YInSe$_3$ [R3m] by r2SCAN+rVV10 → calculated electronic band gap 1.04 eV
Li$_3$BS$_3$ [Pnma] by HSE06 → calculated electronic band gap 4.14 eV
Al$_4$Ti$_{12}$N$_7$ [P6$_3$mc], without spin polarization by r²SCAN → E$_{form}$ -1.41 eV atom⁻¹
MoPt$_3$Si$_4$ [Pnma], (210) face by PBEsol → WF 5.02 eV